{"formula": "orthorhombic MnTe (manganese monotelluride)", "sg": "#36", "case": "-2.4% biaxial strain in the (100) plane", "xc": "DFT (r2SCAN)", "net magnetization [μB/atom]": 0.0}
{"formula": "L12 MnNi3", "sg": "#221", "case": "-1% uniaxial strain along [110]", "xc": "LDA (VWN)", "net magnetization [μB/atom]": 1.1, "experiment": "unstrained MnNi3 (Pm-3m): saturation moment per atom 1.015 μB (ordered, annealed 3 weeks at 470 C, extrapolated to infinite field and 0 K, specific magnetization)"}
{"formula": "rhombohedral CoNi3", "sg": "#166", "case": "+1.6% biaxial strain in the (0001) plane", "xc": "DFT-LDA", "net magnetization [μB/atom]": 0.9, "experiment": "unstrained Co0.25Ni0.75 (alloy, Fm-3m): saturation moment per atom 0.89 μB"}
{"formula": "monoclinic Ni2NbPO7", "sg": "#8", "xc": "r2SCAN+rVV10", "remark": "not the ground state", "net magnetization [μB/atom]": 0.4}
{"formula": "VCu3", "sg": "Pm-3m", "xc": "DFT-LDA", "net magnetization [μB/atom]": 0.7}
{"formula": "rhombohedral CoGaF6", "sg": "#148", "xc": "DFT (r2SCAN)", "net magnetization [μB/atom]": 0.5}
{"formula": "tetragonal RhCo3Zn4", "sg": "#123", "case": "on the lattice of RhPt3Zn4", "xc": "PBEsol+SOC", "net magnetization [μB/atom]": 0.3}
{"formula": "monoclinic NiC2N2SeS", "sg": "#8", "xc": "hybrid DFT (HSE06)", "net magnetization [μB/atom]": 0.3}
{"formula": "cubic V3Ga (vanadium-gallium)", "sg": "#223", "case": "on the lattice of Nb3Ga", "xc": "DFT (PBEsol)", "net magnetization [μB/atom]": 0.5}
{"formula": "trigonal TiCrSe2", "sg": "#162", "xc": "DFT-LDA", "net magnetization [μB/atom]": 0.4}
{"formula": "tetragonal Fe2Co", "sg": "#139", "case": "at 4 GPa", "xc": "hybrid DFT (HSE06)", "net magnetization [μB/atom]": 2.6}
{"formula": "monoclinic TiMnAu4", "sg": "#12", "xc": "PBEsol+SOC", "net magnetization [μB/atom]": 0.7}
{"formula": "cubic NbCoNiAl", "sg": "#216", "case": "-1% uniaxial strain along [111]", "xc": "PBEsol+SOC", "net magnetization [μB/atom]": 0.2}
{"formula": "cubic Ce3AlN", "sg": "#221", "xc": "HISS", "net magnetization [μB/atom]": 0.6}
{"formula": "hexagonal SrNi2Cu3", "sg": "#191", "case": "on the lattice of SrNi2Zn3", "xc": "MS0", "net magnetization [μB/atom]": 0.1}
{"formula": "monoclinic Ni4Ag", "sg": "#12", "xc": "HSEsol", "net magnetization [μB/atom]": 0.7}
{"formula": "orthorhombic PtNiCu2", "sg": "#25", "xc": "DFT-LDA", "net magnetization [μB/atom]": 0.0}
{"formula": "tetragonal FeCo2NiN", "sg": "#123", "case": "on the lattice of FeCo2PdN", "xc": "DFT (PBEsol)", "net magnetization [μB/atom]": 1.2}
{"formula": "rhombohedral BaCrF6", "sg": "#166", "case": "-0.5% biaxial strain in the (0001) plane", "xc": "DFT (r2SCAN)", "net magnetization [μB/atom]": 0.2}
{"formula": "cubic Ti3Ru", "sg": "#225", "xc": "DFT (r2SCAN)", "net magnetization [μB/atom]": 0.7}
{"formula": "hexagonal Mn2CSb", "sg": "#194", "case": "on the lattice of Nb2CSb", "xc": "DFT (r2SCAN)", "net magnetization [μB/atom]": 1.8}
{"formula": "tetragonal Mn2PtGe", "sg": "#123", "case": "-1.2% uniaxial strain along [100]", "xc": "HSE12", "net magnetization [μB/atom]": 2.2}
{"formula": "LiRuF6", "sg": "P312", "case": "+2.4% biaxial strain in the (0001) plane", "xc": "hybrid DFT (HSE06)", "net magnetization [μB/atom]": 0.4}
{"formula": "Cr6MnCoSn4", "sg": "I4mm", "xc": "N12", "remark": "doubtful", "net magnetization [μB/atom]": 0.0}